Simulation summary

Crystal	System	Functional	Remark	Bond length Cl-Zr [Å]	Height above the adsorbate-free surface's top heavy atom [Å]
Ge(100)-(2×1), with one OH and one H on each dimer, and every OH on the same side of the row	Cl atom (in Cl3Zr; bonded to Zr; one of 3 alike) of reacted ZrCl4 (split into Cl3HOZr (with OH from the slab, on O) and Cl (on Ge)), coverage 0.78 per nm²	r²SCAN+rVV10	other products may be lower	2.38	2.9